Simulation summary

Calculations on MgScCuAg3 [R3m] with HSE yield a calculated band gap E<sub>g</sub> of 0.00 eV. Calculations on VFe4AlSi2 [R-3m] with HSE yield a calculated band gap E<sub>g</sub> of 1.44 eV. Calculations on Au<sub>2</sub>CdSiTe<sub>4</sub> [I-42m] with HSE yield a calculated band gap E<sub>g</sub> of 0.38 eV. Calculations on CdAlPSe [R3m] with M06-2X yield a calculated band gap E<sub>g</sub> of 4.65 eV.